Simulation summary

N12 run on NbTaLu2O8 (#82) (remark: doubtful: it includes the strain energy of another functional's geometry) finished: energy of mixing from LuNbO4 and LuTaO4 in the I41/a structure = 0.118 meV/atom